Calculated properties

| Formula | Space group | Case | Theory | Remark | Result |
|---|---|---|---|---|---|
| antifluorite Li2S (110) | - | t_film = 10.1 Å | r2SCAN meta-GGA | doubtful | shortest distance between two atoms 2.374 Å |
| SnVO4 | Cmmm, #65 | neutral Sn vacancy (Vac_Sn), supercell of 24 atoms | DFT-LDA | doubtful | density of states within about 0.4 eV of the Fermi level 0.002 states/eV per atom |
| Nb2AsP (010) | Pc, #7 | t_film = 14.5 Å | PET-OMat-S+D3(BJ) (machine-learned potential) | - | surface energy 2.54 J/m2 |
| GaIn3Se4 | P3m1, #156 | neutral O interstitial defect (O_i), 32 atoms per supercell, pure elements as reference | r²SCAN+rVV10 | - | formation energy -0.63 eV |